First-principles data

When the In₅As₃S₃(101) surface in Cm, #8 is calculated with r²SCAN+rVV10, the surface formation energy is 0.67 J m-2.

We ran r2SCAN on LiIrO₄ in P2₁/c, #14 and found that its shear modulus is 58 GPa and its E-modulus is 143 GPa.

When defect chalcopyrite ZnGa₂Se₄ in I4̄, #82 is calculated with G0W0@r²SCAN, the theoretical Eg^QP (G₀W₀) is 2.95 eV. As measured, it has a band gap of 2.2 eV (defect chalcopyrite, 298 K, approximate).

We ran r2SCAN on the (010) surface of ScRhO3 in Pnma (remark: may be polar) and found that its surface formation energy is 1.95 J m-2.

We ran r²SCAN+U on rhombohedral LaCuO₃ and found that its magnetic moment is 0.00 μB/atom.

When AgAuSe in Cmcm, #63 is calculated with r2SCAN, the r2SCAN electronic dielectric constant is 9.00.

When chalcopyrite CuAlS₂ is calculated with derived from HSE06+D3, and from the study of doping limits (r²SCAN, against HSE06's band edges), the doping-limit window width is 1.94 eV.

When GeV2O6 in P-1 is calculated with HSE06, the formation energy from the elements is -2.24 eV atom⁻¹.

We ran r²SCAN+U on Ni₂Mn₃O₈ in C2/m, #12 and found that its atomic volume is 10.0 Å³ per atom.

When the Cu₂SnSeS₂(010) surface in Cc, #9 is calculated with the study of adsorption in HSE06+D4 (starting from r²SCAN's structures) (remark: at this coverage), the HSE06+D4 adsorption energy of sulfur is 0.75 eV.

We ran r2SCAN on La2Zn3Ga5 in Ibam and found that its shear modulus is 43 GPa and its E-modulus is 110 GPa.

We ran HSE06 on CdGeO3 ilmenite in R-3 and found that its theoretical band gap is 3.43 eV.